Simulation summary

Calculations on a neutral Mn-on-In antisite in Zr6MnIn2 (P-62m) (27-atom cell) with PBEsol yield a density of states N(E) averaged over approximately EF ± 0.4 eV of 1.168 states/eV per atom.
Calculations on Pt2SnSb3 (No. 6) with r²SCAN+rVV10+SOC yield a density of states N(E) averaged over approximately EF ± 0.4 eV of 0.237 states/eV per atom.
Calculations on Se substituting for S (site 3 of 4) in TaNb2ReS8 (Imm2) (1 in 16) with rev-vdW-DF2 (remark: doubtful: the cells may differ in a second way, such as a distortion that only some of them made, so their differences needn't come from the stated change) yield a density of states N(E) averaged over approximately EF ± 0.4 eV of 0.373 states/eV per atom.
Calculations on an antimony substitutional on tin (next to 3 Ge and 1 Sn) in ordered Sn0.375Ge0.375Si0.25 (No. 6) (1 in 12) with PBEsol (remark: doubtful) yield a density of states N(E) averaged over approximately EF ± 0.4 eV of 0.159 states/eV per atom.
With HISS, we obtain for a neutral missing germanium atom in In2SnGeTe4 (No. 10) (32-atom cell) a density of states N(E) averaged over approximately EF ± 0.4 eV of 0.314 states/eV per atom.
With LDA, we obtain for V3PtS7Te (R3m) a density of states N(E) averaged over approximately EF ± 0.4 eV of 0.727 states/eV per atom, a spin polarization P close to the Fermi level of 12.30 % and a largest local spin magnetic moment μ_spin of 0.725 μ_B.
With r²SCAN-L, we obtain for ordered Ta0.25Nb0.75Al3 (No. 10) a density of states N(E) averaged over approximately EF ± 0.4 eV of 0.172 states/eV per atom.
Calculations on In substituting for Ni in NiSi2 (Fm-3m) (1 in 16) with HSE06 (remark: doubtful) yield a density of states N(E) averaged over approximately EF ± 0.4 eV of 0.271 states/eV per atom.
Calculations on Sr2Rh3Sn (No. 166) with HSE06 yield a density of states N(E) averaged over approximately EF ± 0.4 eV of 0.413 states/eV per atom.
Calculations on neutral antisite gallium on the magnesium sublattice in Mg2Ga5 (No. 139) (28-atom cell) with r²SCAN (remark: doubtful) yield a density of states N(E) averaged over approximately EF ± 0.4 eV of 0.245 states/eV per atom.
With r²SCAN, we obtain for S substituting for P (site 1 of 2) in LiUFe4P4 (Cmmm) (8.33% S) a density of states N(E) averaged over approximately EF ± 0.4 eV of 0.673 states/eV per atom.
Calculations on a titanium substitutional on vanadium (site 3 of 3) in Ta4V3Rh (No. 123) (1 in 12) with PBEsol yield a density of states N(E) averaged over approximately EF ± 0.4 eV of 1.118 states/eV per atom.
Calculations on a neutral Hf-on-Nb antisite in HfNb2IrO8 (Cmmm) (24-atom cell) with PBEsol yield a density of states N(E) averaged over approximately EF ± 0.4 eV of 0.123 states/eV per atom.
With r²SCAN, we obtain for a neutral missing ruthenium atom (14-fold site) in Ta5Ru6Cu (No. 71) (24-atom cell) a density of states N(E) averaged over approximately EF ± 0.4 eV of 0.414 states/eV per atom.
Calculations on Ir substituting for In (site 1 of 2) in InSb-IV (Cmcm) (1 in 12) with HSE06 yield a density of states N(E) averaged over approximately EF ± 0.4 eV of 0.346 states/eV per atom.
Calculations on a neutral Y vacancy (site 1 of 2) in LaY3Te4 (Cmmm) (48-atom cell) with PBEsol yield a density of states N(E) averaged over approximately EF ± 0.4 eV of 0.587 states/eV per atom.
With HISS+SOC, we obtain for a manganese substitutional on chromium in TaCr2 (No. 227) (1 in 16) a density of states N(E) averaged over approximately EF ± 0.4 eV of 0.541 states/eV per atom.
Calculations on V3C (No. 62) with HSE06 yield a density of states N(E) averaged over approximately EF ± 0.4 eV of 0.510 states/eV per atom.
With r²SCAN, we obtain for neutral antisite phosphorus on the iron sublattice in CaFeIrP2 (No. 119) (25-atom cell) a density of states N(E) averaged over approximately EF ± 0.4 eV of 0.412 states/eV per atom.
With HSEsol, we obtain for a molybdenum substitutional on niobium (site 1 of 5) in TiNb10 (No. 12) (1 in 30) a density of states N(E) averaged over approximately EF ± 0.4 eV of 1.160 states/eV per atom.
With PBEsol, we obtain for Hf2S (P63/mmc) a density of states N(E) averaged over approximately EF ± 0.4 eV of 0.463 states/eV per atom.
With r²SCAN, we obtain for neutral antisite tin on the germanium sublattice (next to 1 Si and 3 Sn) in SnSi2Ge3 (No. 4) (24-atom cell) a density of states N(E) averaged over approximately EF ± 0.4 eV of 0.103 states/eV per atom.
With AM05, we obtain for a neutral Ta-on-V antisite in TaV2Mn3 (P4/mmm) (24-atom cell) a density of states N(E) averaged over approximately EF ± 0.4 eV of 0.514 states/eV per atom.
Calculations on La5Zn2Sn (I4/mcm) with r²SCAN yield a density of states N(E) averaged over approximately EF ± 0.4 eV of 1.092 states/eV per atom.
With HSE06, we obtain for Sb substituting for Te (site 1 of 2) in ScInTe2 (R3m) (1 in 14) a density of states N(E) averaged over approximately EF ± 0.4 eV of 0.100 states/eV per atom.
Calculations on AgBi2F8 (No. 12) with LDA yield a density of states N(E) averaged over approximately EF ± 0.4 eV of 0.305 states/eV per atom.
Calculations on B substituting for C (site 1 of 2) in Ti6C3N2 (C2/m) (1 in 9) with SOGGA yield a density of states N(E) averaged over approximately EF ± 0.4 eV of 0.349 states/eV per atom.
Calculations on a neutral missing lanthanum atom in La2ScRh4P3 (No. 115) (30-atom cell) with HSE06 yield a density of states N(E) averaged over approximately EF ± 0.4 eV of 0.342 states/eV per atom.
Calculations on Nb4V2CN5 (P3m1) with r²SCAN yield a density of states N(E) averaged over approximately EF ± 0.4 eV of 0.328 states/eV per atom.
With BEEF-vdW, we obtain for a selenium substitutional on phosphorus (site 3 of 4) in Hf4Ni3P8 (No. 115) (12.5% Se) a density of states N(E) averaged over approximately EF ± 0.4 eV of 0.413 states/eV per atom.
Calculations on a magnesium substitutional on cobalt in CsCl-type CoSi (No. 221) (1 in 16) with OFR2 yield a density of states N(E) averaged over approximately EF ± 0.4 eV of 0.601 states/eV per atom, a spin polarization P close to the Fermi level of -46.54 %, a net spin magnetization integrated over the cell of 8.802 μ_B and a largest local spin magnetic moment μ_spin of 0.677 μ_B.
Calculations on Sn substituting for Zn in Mg3PtPd2Zn3 (P-62m) (1 in 9) with r²SCAN+SOC yield a density of states N(E) averaged over approximately EF ± 0.4 eV of 0.334 states/eV per atom.